* single Pd atom adsorbed on Rh(110): transition-state theory on PBEsol (remark: the same calculation in r2SCAN+rVV10 missed its lab check on barriers; the prefactor is assumed, and may be tenfold off) single-path rate of place exchange between adatom and surface atom at 25 °C 9e-07 s⁻¹, single-path rate of place exchange between adatom and surface atom at 100 °C 0.0043 s⁻¹, single-path rate of place exchange between adatom and surface atom at 250 °C 68 s⁻¹, single-path rate of place exchange between adatom and surface atom at 400 °C 14000 s⁻¹